DFT results

formula & case & method & remark & result \\
\hline
Pb-doped polar orthorhombic Hf0.5Zr0.5O2 (Pca2₁) with Pb on 6.25% of cation sites and charge-compensating vacancies on 3.12% of O sites & σ = 0, Hf15Zr15Pb2O62 SQS (one configuration), homogeneous P reversal through Pbcm, O anions traversing the metal planes & r2SCAN meta-GGA & not checked against measurements & switching barrier Eb 141.7 meV per formula unit; energy of the switched state relative to the initial state, with the dopant sites unchanged 1.4 meV per formula unit; spontaneous polarization Ps (half the switched charge along c) 65.0 μC cm⁻² \\
CCHCHCHC on the Ru/Si-terminated CsCl-type RuSi(110) surface & - & rev-vdW-DF2 & this method missed its lab check & formation energy (reference species: CH4(g), H2(g)) 6.49 eV \\
added Si atom in a-Ru70Ta30 & relaxation started from the biggest holes in the network, averaged over sites & RPBE on r2SCAN geometries & not checked against measurements; a learned potential made the glass & incorporation energy with respect to bulk Si -1.22 eV \\
MeCp adsorbed on Ir(111) & - & rev-vdW-DF2 & - & nearest surface Ir distance from adsorbate C 2.14 Å; length of the longest C-C bond within the adsorbed species 1.50 Å \\
zircon-type HfO4Si & V_Si center, charge -1, spin 1/2, about C1 symmetry, nucleus: O with 2 Hf at 1.95 to 1.96 Å, 2.49 Å from the atom with the most spin & r2SCAN on HSE06 geometries & in a test radical the isotropic part was over 25% off the all-electron value & isotropic hyperfine interaction with the oxygen-17 nucleus -23.3 MHz; ¹⁷O axial hyperfine parameter b with A∥ = a + 2b -7.29 MHz \\
thermal ABC-type ALD of Al3Ta (A = TaCl5, B = Al(CH3)3, C = H2) on Al-terminated Al3Ta(110) & doses: 10 Pa for 2 s then 100 Pa for 10 s then 100 Pa for 10 s, with 5 s purges & a mean-field microkinetic model on optB88-vdW//rev-vdW-DF2 (worse than guessing on published processes) & this model missed its lab check; saturation is unsure, as dense layers rebuild the surface; self-limited growth, off the film's composition, with solid TaC favoured & net Al growth per cycle at 300 °C 0.019 atoms/nm²; net Ta growth per cycle at 300 °C 0.23 atoms/nm² \\
non-crystalline In-Ga oxide of metal composition In:Ga = 1:1 & Ga atom (bonded to 4 O; 2.54 Å from the defect) at an O vacancy (charge +2; the missing O was bonded to 2 In and 1 Ga; nearest metals In at 2.1 Å, Ga at 2.5 Å, In at 2.6 Å, In at 3.2 Å and In at 3.3 Å) & HSE06 on r2SCAN geometries & such values missed their lab check; a learned potential made the glass; includes a lasting rearrangement of the glass & ⁷¹Ga C_Q -13.2 MHz \\
AlCpCl2 adsorbed on Al/Rh-terminated RhAl(110) & - & detailed balance with unit sticking on optB88-vdW//rev-vdW-DF2 & the same calculation in rev-vdW-DF2 missed its lab check on binding energies & lg(k_des/s⁻¹) at T = 200 °C -7.8; lg(k_des/s⁻¹) at T = 300 °C -3.2; lg(k_des/s⁻¹) at T = 400 °C 0.0 \\
clean β-Ga2O3(010) slab & surface Ga atom (bonded to 3 O, and to N of the adsorbate; 0.1 Å above the adsorbate-free surface's top heavy atom) beside the adsorbed product of the step SiMe3(NMe2) → SiMe3* + NMe2*, areal coverage of 0.73 per square nanometer & HSE06 ΔSCF on r2SCAN+rVV10 geometries & its lab check passed, but had no case like this; the surface is metastable, as it has a lower form; the product may have lower forms & Ga 2p3/2 chemical shift referenced to the substrate's own Ga 2p3/2 line 0.59 eV \\
sphalerite (SZn) & Cu_Zn center, most favourable atomic arrangement for each defect charge & DD-r2SCAN & not checked against measurements & Ω_rel at q = 0 -2.5 Å³; lowest (most negative or least positive) strain derivative of the formation energy among defect orientations, (001) biaxial tension, q = 0 -36 meV/%; maximum dE_f/dε over defect orientations for biaxial tensile strain in the (001) plane, charge state 0 33 meV/%; rate of change of the formation energy with uniaxial-stress tensile strain along [110], q = 0, lowest value over orientations -18 meV/%; dE_f/dε for uniaxial stress ∥ [110] (ε > 0 in tension, q = 0, max. over orientations) 17 meV/% \\
gas-phase dissociative electron attachment e⁻ + RuCpEt(CO) → RuEt(CO) + Cp⁻ & - & r2SCAN-D4//ωB97X-D3(BJ) & not checked against measurements & thermodynamic threshold energy at 0 K 2.29 eV \\
bare Si0.5Ge0.5(100), with buckled dimers (p(2×2)) & C atom (bonded to 3 H and O) of intact adsorbed MeOH, coverage 0.82 per nm² & r2SCAN+rVV10 & one random arrangement of the alloy & length of the C–H bond 1.09 Å; length of the C–O bond 1.47 Å; vertical offset Δz from the highest non-H atom of the pre-adsorption surface 1.2 Å \\
gas-phase reaction Rh(Me-amd)(C2H4)2 + NH3 → Rh(NH2)(C2H4)2 + HMe-amd & Me-amd: N,N'-dimethylacetamidinato & ωB97M(2)//PBE0-D3(BJ) & not checked against measurements; the saddle lies below the separated products; the barrier from the reactants' complex may be much higher & Δ‡H (one step, 298 K, from separated reactants) 3.9 kJ mol⁻¹ \\
H_i in a-Ga-Zn-O (Ga:Zn = 2:1) & structure 4, 168 atoms per cell & r2SCAN meta-GGA & a learned potential made the glass; the activation energy is too high, to judge by measurements & Em (long-range, from the deepest site), q = +1 1.39 eV \\
bare (0001) face of ruthenium & reaction MoCp2H2 → C10H11Mo* + H* (by C-H scission; MoCp2H2 = bis(cyclopentadienyl)dihydridomolybdenum), cell footprint 1.01 nm² & r2SCAN+rVV10 & crowded by its periodic images & Bader partial charge on the reacting C atom in the transition-state structure -0.24 e; Bader partial charge on the reacting H atom in the transition-state structure -0.04 e \\
O interstitial close to the Si(001)/HfO2 interface & 3.5 Å into the Si from interface 1, the upper (001) face of Si against HfO2, bonded to 2 Si at charge 0, Fermi level at the VBM of Si, against O2 molecules & r2SCAN meta-GGA & one site in one model; not converged with the cell's size; not checked against measurements & E_f (q = 0) -3.20 eV \\